Relaxed structures from a DFT study of these cases:
- an O vacancy with added 2 H near the interface of amorphous Al2O3 on amorphous SiO2
- an O vacancy near the interface of amorphous Al2O3 on amorphous SiO2

They can include metastable forms and reference structures, such as a clean host or a free molecule. Learned potentials proposed many of the starting structures, and made any amorphous part.

A periodic cell (Al52H2O147Si35), relaxed in HSE06:
236
Lattice="11 0 0 0 11 0 0 0 24.3453" pbc="T T T"
Al 2.338 8.46 0.037
Al 5.358 1.006 0.123
Al 2.482 2.892 0.138
O 2.861 6.327 0.203
Si 7.103 7.422 0.271
O 4.139 8.738 0.34
O 1.008 1.96 0.363
Si 8.863 5.155 0.434
O 4.063 2.149 0.504
Al 5.966 4.821 0.613
O 2.319 10.32 0.598
Al 0.8 0.233 0.772
Al 10.488 2.813 0.867
O 9.455 1.511 1.229
O 7.617 4.36 1.17
O 6.036 6.55 1.186
Al 9.836 7.752 1.226
O 8.08 8.305 1.264
Al 3.793 10.057 1.585
O 5.13 0.201 1.736
O 9.529 6.034 1.658
O 1.839 8.018 1.682
O 2.613 3.663 1.765
Al 2.363 6.341 1.919
O 5.407 4.095 2.094
Al 4.149 2.927 2.183
O 10.892 3.558 2.414
O 0.579 10.881 2.529
Al 8.492 1.273 2.607
O 10.504 8.521 2.595
Al 7.409 9.1 2.847
O 7.476 10.844 2.812
O 1.18 5.545 2.94
Al 5.418 6.792 2.918
Al 1.229 9.209 2.866
Al 7.109 4.116 3.021
Al 10.291 5.15 3.015
O 5.809 8.466 2.958
O 7.062 2.275 3.108
Al 1.503 3.697 3.184
O 3.67 6.461 3.156
O 3.037 9.909 3.158
Al 5.912 0.858 3.286
O 4.377 1.966 3.637
O 8.735 4.385 3.729
O 1.604 2.026 3.929
O 6.348 5.622 3.915
Al 0.285 0.885 3.956
O 9.57 1.376 4.013
O 8.399 8.422 4.108
O 10.155 6.273 4.344
Al 10.189 8.003 4.342
O 2.765 4.085 4.406
O 0.95 8.594 4.513
Al 3.016 5.776 4.734
Al 3.818 10.34 4.663
O 5.516 10.825 4.714
Al 3.119 2.364 4.995
Al 9.137 5.193 5.391
Al 9.373 2.392 5.457
O 10.82 3.356 5.485
O 0.215 10.904 5.491
O 2.956 0.565 5.609
O 3.537 8.852 5.583
Al 6.206 5.958 5.739
O 4.385 5.764 5.785
Al 7.892 8.213 5.811
O 7.98 6.392 6.01
O 1.962 6.62 6.046
Al 1.863 8.371 5.957
O 8.375 3.674 6.146
O 6.104 7.77 6.109
O 9.827 8.351 6.215
O 7.932 10.028 6.166
Al 6.459 0.023 6.279
O 6.571 1.681 6.518
Al 9.651 10.441 6.477
Al 1.567 0.185 6.611
O 3.484 3.007 6.677
O 9.479 1.244 6.772
O 10.318 5.524 6.76
Al 4.728 8.551 6.82
O 6.053 4.601 6.968
Al 10.89 3.928 7.124
Al 7.048 3.174 7.166
Al 4.304 4.599 7.24
O 1.698 9.541 7.364
O 5.559 10.014 7.38
O 1.221 1.49 7.711
O 1.48 4.261 7.726
Al 1.806 5.971 7.73
Al 9.85 6.943 7.662
Al 2.491 2.861 8.247
O 3.493 5.944 8.246
O 9.993 10.484 8.233
Al 10.47 1.298 8.372
O 3.993 8.59 8.432
O 10.087 3.084 8.501
O 0.526 7.006 8.478
O 8.745 8.092 8.572
O 8.767 5.615 8.777
O 7.233 3.248 8.954
O 4.112 3.74 8.968
Al 2.535 9.385 8.982
Al 5.694 9.34 9.075
Al 8.789 9.714 9.264
Al 8.835 3.954 9.439
Al 7.814 6.884 9.447
O 7.135 10.364 9.442
O 6.262 7.713 9.59
O 5.256 1.433 9.689
O 2.695 10.973 9.755
Al 5.645 3.371 9.92
O 1.959 2.709 9.952
Al 3.749 5.384 10.007
O 0.014 0.843 10.163
O 1.851 5.466 10.246
Al 0.782 6.905 10.252
H 4.736 9.768 10.337
Al 6.836 0.94 10.434
O 5.559 5.171 10.415
O 1.965 8.323 10.376
O 8.541 1.292 10.545
Al 4.293 0.326 10.684
Al 1.667 1.193 10.781
O 9.432 9.85 10.858
Si 9.737 0.384 11.131
O 9.361 4.071 11.07
O 4.048 6.933 11.072
O 10.353 7.263 11.105
O 7.826 6.633 11.182
Al 5.899 6.811 11.217
Al 1.655 3.909 11.303
O 6.354 2.712 11.421
Si 2.962 7.955 11.694
O 5.869 0.15 11.786
O 3.395 4.026 11.783
O 3.122 0.783 11.983
Si 9.131 7.06 12.125
O 1.006 2.262 12.179
H 3.539 9.177 12.238
Si 9.165 4.333 12.64
O 0.911 4.849 12.581
O 10.085 0.669 12.67
O 1.994 7.239 12.743
O 6.003 7.739 12.716
Si 6.53 3.093 12.983
O 7.638 4.204 13.138
O 9.493 5.837 13.09
O 8.591 8.226 13.095
Si 10.835 1.967 13.3
Si 6.128 0.266 13.4
Si 3.675 3.908 13.388
O 9.918 3.234 13.516
Si 3.251 0.946 13.631
O 5.25 3.82 13.638
Si 1.606 5.871 13.575
O 6.882 1.669 13.7
Si 7.088 8.386 13.714
O 6.917 9.995 13.924
O 3.085 2.507 13.987
O 4.666 0.342 14.072
O 2.981 5.17 14.135
O 2.162 0.038 14.39
O 0.204 1.585 14.812
O 0.659 6.373 14.752
O 6.99 7.749 15.198
Si 1.131 0.516 15.557
Si 10.979 6.472 16.191
O 0.333 10.276 16.159
O 9.799 5.388 16.427
O 10.346 7.941 16.442
O 1.909 1.258 16.739
Si 6.843 7.823 16.798
O 5.385 7.262 17.226
O 1.148 6.219 17.259
Si 10.699 9.284 17.259
O 7.083 9.393 17.258
O 8.14 1.162 17.549
O 7.787 6.704 17.486
O 1.708 3.682 17.666
Si 8.819 5.495 17.721
O 8.162 3.996 17.913
O 3.17 8.24 17.904
O 9.444 9.962 17.987
Si 7.959 10.565 18.02
Si 1.893 2.144 18.069
Si 1.857 5.179 18.243
O 3.417 5.626 18.275
Si 4.209 7.053 18.281
Si 7.996 2.495 18.533
O 0.693 8.932 18.47
O 3.314 1.947 18.817
O 9.713 6.04 18.969
Si 2.2 8.935 18.982
O 0.766 1.597 19.125
O 6.516 2.254 19.18
O 2.659 10.445 19.194
O 7.288 10.741 19.497
O 1.084 5.202 19.677
O 9.054 2.406 19.781
O 4.714 7.221 19.83
Si 3.338 0.723 19.876
Si 6.338 0.919 20.101
O 4.842 0.36 20.198
Si 10.645 5.707 20.255
O 2.347 8.085 20.351
Si 0.799 1.339 20.743
O 9.7 4.666 21.043
O 2.377 1.143 21.134
Si 3.678 7.492 21.056
Si 9.598 3.089 21.158
O 10.931 0.101 21.286
O 10.969 6.79 21.379
O 0.117 2.607 21.459
O 6.646 1.315 21.606
O 3.382 6.179 21.93
O 4.32 8.609 22.032
O 9.915 8.941 22.107
O 8.631 2.741 22.397
Si 10.083 10.477 22.532
Si 10.993 7.835 22.598
O 8.633 0.148 22.733
Si 7.717 1.467 22.782
O 1.496 8.338 22.911
O 2.482 4.055 23.252
Si 3.417 5.354 23.316
Si 5.031 9.156 23.341
O 5.096 10.727 23.365
O 6.443 8.383 23.544
O 4.944 4.896 23.62
O 7.973 6.234 23.902
O 10.467 7.342 24.048
O 10.806 10.495 23.959
O 6.881 1.724 24.137
O 9.948 4.157 24.235

A periodic cell (Al52H2O147Si35), relaxed in HSE06:
236
Lattice="11 0 0 0 11 0 0 0 24.3453" pbc="T T T"
Al 2.375 8.424 0.047
Al 5.362 1.002 0.13
Al 2.502 2.905 0.147
O 2.881 6.336 0.21
Si 7.122 7.417 0.267
O 1.041 1.957 0.368
Si 8.887 5.151 0.428
O 4.176 8.718 0.352
O 4.079 2.156 0.509
Al 5.991 4.822 0.603
O 2.361 10.299 0.596
Al 0.856 0.222 0.761
Al 10.513 2.807 0.859
O 9.459 1.52 1.202
O 7.641 4.354 1.158
O 6.062 6.546 1.192
Al 9.848 7.755 1.238
O 8.093 8.306 1.26
Al 3.823 10.032 1.6
O 5.142 0.197 1.738
O 9.55 6.032 1.653
O 1.871 8.004 1.697
O 2.639 3.683 1.772
Al 2.39 6.326 1.94
O 5.433 4.099 2.086
Al 4.171 2.937 2.186
O 10.918 3.545 2.407
O 0.615 10.868 2.512
Al 8.51 1.266 2.584
O 10.527 8.522 2.6
Al 7.42 9.095 2.844
O 7.496 10.838 2.794
O 1.193 5.534 2.941
Al 5.44 6.781 2.931
Al 1.26 9.196 2.875
Al 7.131 4.109 3.011
Al 10.318 5.142 3.003
O 5.817 8.462 2.958
O 7.086 2.27 3.103
Al 1.522 3.691 3.195
O 3.694 6.441 3.186
O 3.065 9.893 3.171
Al 5.931 0.859 3.272
O 4.41 1.98 3.636
O 8.757 4.382 3.707
Al 0.317 0.878 3.93
O 1.643 2.01 3.913
O 6.364 5.605 3.931
O 9.601 1.367 3.98
O 8.409 8.39 4.089
O 10.178 6.261 4.337
Al 10.211 7.991 4.338
O 2.777 4.074 4.427
O 0.987 8.555 4.513
Al 3.86 10.307 4.677
O 5.548 10.836 4.696
Al 3.049 5.757 4.776
Al 3.151 2.345 4.994
Al 9.406 2.385 5.418
O 10.856 3.353 5.421
Al 9.155 5.186 5.369
O 0.246 10.893 5.455
O 2.987 0.543 5.602
O 3.575 8.818 5.59
O 4.411 5.727 5.836
Al 6.233 5.94 5.757
Al 7.907 8.209 5.798
O 8.013 6.382 6.017
Al 1.898 8.341 5.96
O 8.388 3.658 6.096
O 2.003 6.595 6.101
O 6.125 7.739 6.095
O 7.976 10.033 6.11
O 9.848 8.343 6.188
Al 6.503 0.021 6.252
Al 9.69 10.426 6.443
Al 1.59 0.153 6.588
O 6.596 1.668 6.584
O 9.513 1.235 6.732
O 3.52 2.978 6.684
O 10.332 5.495 6.751
Al 4.768 8.53 6.848
O 6.095 4.596 7.018
Al 10.973 3.919 7.05
Al 7.103 3.17 7.162
Al 4.336 4.561 7.279
O 1.671 9.514 7.34
O 5.62 9.983 7.303
Al 9.846 6.922 7.636
O 1.264 1.459 7.7
O 1.538 4.231 7.714
Al 1.836 5.949 7.8
O 10.067 10.483 8.194
Al 10.504 1.3 8.326
Al 2.534 2.809 8.252
O 3.515 5.871 8.35
O 10.12 3.092 8.391
O 3.954 8.677 8.409
O 0.511 6.986 8.482
O 8.774 8.102 8.522
O 8.734 5.679 8.757
O 7.332 3.307 8.968
O 4.24 3.626 8.97
Al 2.453 9.34 8.984
Al 5.611 9.609 9.079
Al 8.892 9.691 9.239
Al 8.966 4.03 9.351
Al 7.746 6.975 9.39
O 7.266 10.303 9.42
O 5.145 0.469 9.522
O 6.205 7.84 9.548
Al 5.797 3.665 9.845
O 2.492 10.855 9.878
O 1.963 2.685 9.951
Al 3.692 5.372 10.146
O 10.868 0.985 10.16
O 1.764 5.447 10.241
Al 0.716 6.888 10.267
Al 6.698 0.726 10.434
O 5.565 5.303 10.419
O 1.915 8.271 10.377
H 4.503 9.357 10.562
Al 1.591 1.178 10.786
O 8.336 1.251 10.826
O 9.519 9.857 10.832
Al 4.134 10.938 10.844
O 9.747 4.116 10.9
O 7.773 6.736 11.132
O 10.314 7.241 11.15
Si 9.659 0.403 11.172
O 5.937 2.482 11.152
O 3.997 6.945 11.162
Al 5.857 6.999 11.178
Al 1.543 3.899 11.28
O 3.334 4.141 11.698
Si 2.872 7.962 11.729
O 5.782 10.97 11.85
O 3.075 0.745 12.037
Si 9.062 7.052 12.124
O 0.979 2.269 12.184
O 7.604 4.02 12.345
Si 9.199 4.272 12.41
H 3.321 9.162 12.424
Si 6.434 3.008 12.644
O 0.863 4.782 12.646
O 10.149 0.603 12.695
O 1.868 7.194 12.711
O 5.992 7.848 12.724
O 9.313 5.746 13.034
O 8.586 8.211 13.137
Si 10.797 1.962 13.295
Si 3.702 3.978 13.289
Si 6.098 0.243 13.421
O 9.757 3.158 13.406
O 5.306 3.895 13.393
O 6.826 1.695 13.506
Si 1.571 5.844 13.585
Si 3.252 0.989 13.658
Si 7.087 8.429 13.748
O 3.154 2.578 13.915
O 6.953 10.042 14.013
O 4.661 0.38 14.141
O 3.01 5.212 14.083
O 2.147 0.132 14.448
O 0.179 1.688 14.828
O 0.637 6.332 14.778
O 6.971 7.76 15.215
Si 1.087 0.599 15.584
Si 10.961 6.501 16.212
O 0.272 10.356 16.158
O 10.349 7.985 16.424
O 9.777 5.425 16.459
O 1.863 1.318 16.776
Si 6.828 7.852 16.815
O 5.369 7.291 17.234
O 1.127 6.275 17.289
Si 10.683 9.329 17.253
O 7.065 9.425 17.266
O 7.771 6.74 17.515
O 8.131 1.192 17.572
O 1.707 3.738 17.673
Si 8.801 5.529 17.754
O 8.149 4.027 17.945
O 3.176 8.305 17.919
O 9.423 9.976 18.002
Si 7.944 10.591 18.035
Si 1.878 2.207 18.101
Si 1.843 5.23 18.263
O 3.399 5.681 18.292
Si 4.198 7.103 18.296
O 0.692 8.981 18.452
Si 7.986 2.523 18.561
O 3.304 1.992 18.834
O 9.699 6.08 18.995
Si 2.189 8.982 18.994
O 0.753 1.68 19.164
O 6.508 2.28 19.208
O 2.626 10.496 19.233
O 7.27 10.761 19.51
O 1.069 5.227 19.694
O 9.046 2.431 19.807
O 4.708 7.26 19.842
Si 3.325 0.771 19.899
Si 6.327 0.94 20.123
O 4.826 0.394 20.212
Si 10.633 5.736 20.276
O 2.336 8.113 20.353
Si 0.794 1.391 20.775
O 9.684 4.695 21.058
Si 3.666 7.517 21.065
O 2.375 1.209 21.16
Si 9.576 3.121 21.187
O 10.947 0.126 21.281
O 10.971 6.813 21.397
O 0.088 2.632 21.515
O 6.641 1.316 21.629
O 3.379 6.194 21.931
O 4.313 8.623 22.047
O 9.934 8.969 22.109
O 8.591 2.787 22.414
Si 10.104 10.505 22.533
Si 0.006 7.86 22.612
O 8.66 0.187 22.735
Si 7.717 1.486 22.801
O 1.517 8.338 22.925
O 2.5 4.066 23.257
Si 3.432 5.365 23.315
Si 5.05 9.151 23.35
O 5.119 10.721 23.373
O 6.461 8.369 23.53
O 4.963 4.913 23.614
O 7.992 6.229 23.898
O 10.839 10.519 23.95
O 10.475 7.367 24.056
O 6.884 1.727 24.158
O 9.98 4.16 24.232

A periodic cell (Al52H2O147Si35, charge -1, net moment 1 μB), relaxed in HSE06:
236
Lattice="11 0 0 0 11 0 0 0 24.3453" pbc="T T T"
Al 2.136 8.896 0.001
Al 5.405 1.06 0.095
Al 2.479 2.873 0.105
O 0.937 2.039 0.268
O 3.009 6.128 0.338
Si 7.04 7.468 0.287
O 3.965 8.925 0.256
O 4.099 2.187 0.458
Si 8.813 5.223 0.45
Al 5.93 4.859 0.631
O 2.206 10.591 0.641
Al 0.524 0.396 0.866
Al 10.489 2.911 0.858
O 7.586 4.41 1.185
O 5.985 6.584 1.198
Al 9.809 7.8 1.208
O 8.051 8.359 1.232
O 9.649 1.435 1.255
O 1.796 8.136 1.572
Al 3.723 10.217 1.568
O 5.138 0.263 1.707
O 9.49 6.093 1.668
O 2.563 3.551 1.762
Al 2.353 6.468 1.905
O 5.376 4.118 2.1
Al 4.137 2.931 2.162
O 10.849 3.608 2.423
Al 8.536 1.286 2.598
O 10.484 8.563 2.578
O 0.522 10.922 2.595
O 1.153 5.595 2.846
Al 7.372 9.13 2.834
O 7.495 10.876 2.775
Al 5.363 6.852 2.939
O 5.76 8.527 2.9
Al 1.21 9.259 2.867
O 7.095 2.308 3.049
Al 7.091 4.169 3.036
Al 10.27 5.215 3.03
O 3.013 9.974 3.14
Al 1.491 3.758 3.167
O 3.609 6.574 3.209
Al 5.924 0.902 3.272
O 4.383 2.002 3.629
O 8.71 4.46 3.74
O 6.298 5.664 3.908
Al 0.287 0.941 4.013
O 9.568 1.432 4.021
O 1.583 2.097 3.959
O 8.337 8.374 4.046
Al 10.171 8.05 4.33
O 2.746 4.156 4.391
O 10.197 6.303 4.394
O 0.985 8.566 4.472
Al 3.813 10.358 4.657
O 5.511 10.849 4.669
Al 2.999 5.835 4.792
Al 3.115 2.413 4.989
Al 9.156 5.229 5.44
Al 9.344 2.427 5.479
O 10.765 3.441 5.495
O 0.252 10.939 5.49
O 2.968 0.599 5.598
O 3.519 8.864 5.563
Al 6.208 5.999 5.744
O 4.383 5.806 5.813
Al 7.921 8.245 5.794
O 7.971 6.417 5.992
Al 1.836 8.378 5.963
O 9.816 8.578 6.049
O 1.947 6.638 6.142
O 6.105 7.806 6.098
O 7.887 10.072 6.134
O 8.345 3.703 6.156
Al 6.428 0.051 6.261
Al 9.646 10.419 6.425
O 6.544 1.719 6.462
Al 1.592 0.193 6.617
O 3.49 3.046 6.66
O 9.482 1.246 6.752
Al 4.717 8.569 6.805
O 10.28 5.536 6.875
O 6.054 4.643 6.987
Al 7.015 3.193 7.165
Al 10.898 3.926 7.16
Al 4.308 4.633 7.268
O 5.499 10.057 7.34
O 1.7 9.546 7.359
O 1.211 1.516 7.68
O 1.492 4.266 7.734
Al 1.823 5.979 7.872
Al 9.885 6.685 8.096
Al 2.508 2.862 8.24
O 9.984 10.462 8.195
Al 10.463 1.271 8.348
O 3.529 5.958 8.296
O 3.994 8.579 8.424
O 10.073 3.064 8.518
O 8.744 7.995 8.591
O 0.548 6.942 8.687
O 8.71 5.536 8.926
O 7.193 3.206 8.952
O 4.109 3.728 8.963
Al 2.542 9.379 8.985
Al 5.633 9.406 9.077
Al 8.803 9.66 9.217
O 7.168 10.355 9.343
Al 8.792 3.827 9.513
Al 7.707 6.852 9.49
O 6.221 7.77 9.645
O 5.241 1.443 9.734
O 2.687 10.998 9.668
O 1.946 2.67 9.926
Al 5.611 3.337 9.948
O 0.012 0.814 10.136
Al 3.758 5.386 10.056
O 1.886 5.393 10.226
Al 6.834 0.884 10.362
O 5.567 5.182 10.409
O 1.966 8.411 10.39
O 8.537 1.303 10.466
Al 4.308 0.154 10.623
Al 0.911 6.907 10.56
Al 1.687 1.142 10.74
O 9.397 9.844 10.829
Si 9.716 0.38 11.082
O 9.316 3.984 11.135
O 10.283 7.214 11.071
H 4.033 9.296 11.053
O 7.764 6.615 11.228
O 4.026 6.902 11.17
Al 1.673 3.848 11.255
Al 5.846 6.836 11.261
O 6.367 2.742 11.447
O 5.943 0.072 11.746
O 3.421 3.967 11.736
Si 3.057 8.134 11.703
O 3.141 0.725 11.928
Si 9.098 7.028 12.127
O 1.015 2.177 12.166
O 1.775 7.078 12.328
O 0.866 4.721 12.544
O 10.015 0.675 12.631
Si 9.166 4.292 12.696
O 5.988 7.76 12.758
Si 6.53 3.088 13.007
H 3.205 8.804 13.01
O 9.492 5.812 13.1
O 8.592 8.202 13.113
O 7.656 4.169 13.247
Si 10.831 1.923 13.276
Si 3.679 3.898 13.342
Si 6.152 0.241 13.362
Si 1.567 5.849 13.416
Si 3.268 0.923 13.561
O 9.952 3.207 13.566
O 6.875 1.65 13.7
O 5.244 3.829 13.653
Si 7.094 8.39 13.729
O 3.095 2.489 13.938
O 4.682 0.325 14.014
O 2.967 5.207 14.001
O 6.942 9.997 13.959
O 2.197 0.018 14.357
O 0.709 6.415 14.648
O 0.193 1.501 14.785
O 7.002 7.741 15.212
Si 1.168 0.477 15.518
Si 0.056 6.444 16.106
O 0.407 10.224 16.144
O 9.873 5.364 16.365
O 10.418 7.898 16.426
O 1.935 1.235 16.703
Si 6.888 7.794 16.807
O 1.235 6.147 17.159
Si 10.761 9.244 17.238
O 5.451 7.218 17.281
O 7.128 9.361 17.284
O 8.21 1.129 17.52
O 7.858 6.671 17.452
O 1.716 3.628 17.689
Si 8.901 5.47 17.663
O 8.254 3.966 17.865
O 3.206 8.163 17.904
O 9.501 9.923 17.961
Si 8.023 10.538 18.008
Si 1.925 2.084 18.051
Si 1.905 5.142 18.204
O 3.474 5.558 18.256
Si 4.253 6.991 18.304
Si 8.073 2.471 18.49
O 0.743 8.904 18.463
O 3.355 1.897 18.786
O 9.783 6.021 18.919
Si 2.249 8.885 18.973
O 0.82 1.49 19.11
O 6.589 2.246 19.136
O 2.76 10.382 19.171
O 7.371 10.742 19.492
O 1.143 5.23 19.641
O 9.125 2.374 19.744
Si 3.407 0.677 19.848
O 4.721 7.161 19.863
Si 6.413 0.924 20.075
O 4.92 0.36 20.171
Si 10.694 5.697 20.219
O 2.358 8.046 20.348
Si 0.868 1.297 20.738
O 9.75 4.64 20.99
O 2.445 1.079 21.112
Si 9.684 3.063 21.113
Si 3.691 7.489 21.084
O 10.984 0.108 21.359
O 0.219 2.618 21.381
O 10.984 6.771 21.365
O 6.721 1.349 21.573
O 3.406 6.227 22.02
O 4.318 8.694 21.964
O 9.913 8.928 22.068
O 8.761 2.682 22.374
Si 10.981 7.817 22.58
Si 10.101 10.441 22.556
O 8.655 0.114 22.755
Si 7.78 1.462 22.763
O 1.471 8.377 22.88
O 2.549 4.015 23.197
Si 4.963 9.238 23.311
O 5.122 10.806 23.309
Si 3.483 5.313 23.357
O 5.036 4.853 23.551
O 6.335 8.418 23.581
O 7.925 6.293 23.91
O 10.446 7.348 24.031
O 10.804 10.393 24.005
O 6.963 1.729 24.125
O 9.874 4.209 24.231

A periodic cell (Al52H2O147Si35, charge -1, net moment 1 μB), relaxed in HSE06:
236
Lattice="11 0 0 0 11 0 0 0 24.3453" pbc="T T T"
Al 2.387 8.658 0.073
Al 5.346 0.973 0.165
Al 2.537 2.931 0.164
Si 7.148 7.407 0.225
O 2.984 6.171 0.294
O 4.204 8.657 0.281
O 1.077 1.985 0.397
O 4.094 2.161 0.53
Si 8.927 5.163 0.451
Al 6.03 4.823 0.601
O 2.538 10.348 0.701
Al 1.027 0.252 0.819
Al 10.547 2.832 0.891
O 9.435 1.586 1.177
O 7.678 4.359 1.166
O 6.115 6.552 1.199
Al 9.86 7.782 1.246
O 8.102 8.352 1.18
O 9.561 6.063 1.679
O 1.91 8.026 1.66
O 5.18 0.202 1.77
O 2.646 3.688 1.796
Al 4.149 9.758 1.808
Al 2.413 6.345 1.944
O 5.453 4.094 2.064
Al 4.182 2.95 2.198
O 10.934 3.585 2.436
O 0.705 10.894 2.538
Al 8.508 1.308 2.567
O 5.648 8.627 2.63
O 10.561 8.578 2.578
Al 7.364 9.157 2.726
O 7.508 10.879 2.777
Al 5.428 6.864 2.932
Al 1.348 9.209 2.901
Al 7.126 4.135 3.013
O 1.207 5.578 2.973
O 7.094 2.3 3.137
Al 10.32 5.173 3.052
Al 1.544 3.739 3.227
O 3.696 6.511 3.222
Al 5.918 0.899 3.299
O 3.139 9.803 3.257
O 4.429 2.03 3.663
O 8.743 4.42 3.73
Al 0.342 0.91 3.934
O 9.626 1.408 3.934
O 1.654 2.063 3.949
O 6.33 5.63 3.884
O 8.293 8.315 3.906
Al 10.202 8.046 4.284
O 2.814 4.128 4.448
O 10.154 6.305 4.376
O 1.027 8.515 4.496
O 5.519 10.826 4.659
Al 3.02 5.821 4.822
Al 3.871 10.21 4.816
Al 3.161 2.354 5.008
Al 9.372 2.422 5.369
O 10.813 3.409 5.402
Al 9.101 5.241 5.405
O 0.253 10.926 5.42
O 2.989 0.53 5.625
O 6.05 7.828 5.585
Al 7.862 8.254 5.647
Al 6.196 6.001 5.697
O 3.553 8.719 5.706
O 4.368 5.869 5.925
O 9.774 8.584 5.944
O 7.943 6.431 6.037
Al 1.863 8.312 5.996
O 7.88 10.066 6.037
O 8.332 3.662 6.091
O 1.917 6.562 6.17
Al 6.406 10.992 6.244
Al 9.628 10.406 6.345
Al 1.563 0.146 6.576
O 9.473 1.233 6.65
O 6.492 1.641 6.61
O 3.471 3.002 6.691
O 10.261 5.489 6.815
O 6.036 4.588 6.936
Al 4.878 8.267 6.9
Al 10.923 3.899 7.05
Al 7.017 3.156 7.127
O 5.476 9.932 7.207
Al 4.297 4.585 7.303
O 1.577 9.51 7.337
O 1.203 1.453 7.687
O 1.47 4.21 7.741
Al 1.781 5.925 7.88
Al 9.838 6.675 7.989
O 9.963 10.476 8.133
Al 10.42 1.265 8.26
Al 2.478 2.799 8.257
O 6.086 7.612 8.258
O 10.028 3.055 8.355
O 3.459 5.844 8.403
O 8.791 8.004 8.47
O 3.858 8.675 8.484
O 0.481 6.907 8.632
O 8.601 5.586 8.807
Al 5.543 9.399 8.946
O 7.204 3.28 8.954
O 4.182 3.586 8.969
Al 7.467 6.935 9.038
Al 2.346 9.338 8.97
Al 8.872 9.589 9.187
Al 8.844 3.921 9.332
O 7.195 10.068 9.387
O 4.982 0.066 9.619
O 1.871 2.657 9.949
Al 5.702 3.631 9.884
O 2.333 10.847 9.883
O 10.718 1.007 10.131
Al 3.597 5.37 10.194
O 1.701 5.384 10.254
Al 6.541 0.418 10.449
O 5.47 5.321 10.434
O 1.807 8.321 10.377
Al 0.723 6.874 10.496
H 5.515 8.538 10.522
O 8.125 1.111 10.778
Al 1.457 1.16 10.765
O 7.498 7.022 10.845
O 9.486 9.826 10.787
O 9.623 3.998 10.872
O 10.118 7.181 11.005
Al 3.908 10.696 10.957
Si 9.519 0.38 11.121
O 5.717 2.363 11.133
Al 1.444 3.859 11.266
O 3.856 6.904 11.258
Al 5.683 7.025 11.319
O 3.237 4.083 11.7
Si 2.821 8.091 11.728
Si 8.812 7.11 11.903
O 5.613 10.781 11.917
O 2.933 0.723 12.064
O 0.837 2.249 12.175
O 7.435 3.864 12.229
Si 9.002 4.236 12.335
O 1.587 7.118 12.4
Si 6.26 2.874 12.604
O 0.704 4.744 12.62
O 9.946 0.65 12.658
O 8.946 5.768 12.805
O 5.912 7.559 12.977
O 8.437 8.246 12.995
H 3.17 8.819 12.98
Si 10.629 1.989 13.267
Si 3.583 3.963 13.287
O 9.617 3.22 13.409
O 5.185 3.799 13.406
Si 5.931 0.136 13.469
O 6.689 1.577 13.481
Si 1.432 5.865 13.471
Si 3.103 0.993 13.672
Si 7.03 8.331 13.822
O 2.993 2.586 13.942
O 2.885 5.26 13.991
O 6.745 9.926 14.108
O 4.503 0.378 14.183
O 1.992 0.145 14.467
O 0.551 6.407 14.696
O 0.005 1.693 14.805
O 7.172 7.706 15.306
Si 0.93 0.636 15.581
Si 10.947 6.519 16.174
O 0.133 10.395 16.186
O 9.766 5.445 16.456
O 10.335 7.991 16.457
O 1.714 1.356 16.771
Si 6.892 7.833 16.88
O 1.148 6.264 17.209
O 5.404 7.299 17.222
Si 10.668 9.327 17.296
O 7.099 9.413 17.32
O 8.192 1.169 17.647
O 7.779 6.716 17.642
O 1.696 3.753 17.688
Si 8.841 5.52 17.792
O 3.227 8.329 17.928
O 8.215 4.007 17.983
Si 1.841 2.217 18.105
O 9.435 9.923 18.131
Si 7.969 10.57 18.109
Si 1.86 5.258 18.23
O 3.419 5.692 18.227
Si 4.229 7.105 18.284
O 0.746 8.988 18.432
Si 8.043 2.513 18.621
O 3.293 1.964 18.773
O 9.769 6.072 19.006
Si 2.229 8.984 19.008
O 0.75 1.716 19.211
O 6.56 2.285 19.258
O 2.652 10.493 19.287
O 7.264 10.744 19.56
O 1.133 5.294 19.686
O 4.727 7.215 19.835
Si 3.341 0.8 19.9
O 9.087 2.44 19.875
O 4.843 0.464 20.244
Si 6.362 0.949 20.178
Si 10.695 5.763 20.3
O 2.362 8.083 20.345
Si 0.824 1.425 20.822
O 9.758 4.716 21.086
Si 3.699 7.506 21.07
O 2.415 1.274 21.161
O 0.022 0.135 21.331
Si 9.602 3.148 21.255
O 0.006 6.861 21.407
O 0.105 2.639 21.591
O 6.724 1.278 21.676
O 3.428 6.219 21.981
O 4.354 8.676 21.967
O 9.987 9.014 22.187
O 8.582 2.845 22.46
Si 10.201 10.545 22.615
Si 0.055 7.883 22.652
O 8.778 0.263 22.84
Si 7.76 1.508 22.878
O 1.571 8.361 22.953
O 2.599 4.017 23.207
Si 3.513 5.331 23.34
Si 5.082 9.133 23.306
O 5.196 10.698 23.378
O 6.476 8.312 23.455
O 5.067 4.899 23.562
O 8.041 6.221 23.889
O 0 10.541 24
O 10.518 7.367 24.078
O 6.873 1.723 24.197
O 10.039 4.192 24.253
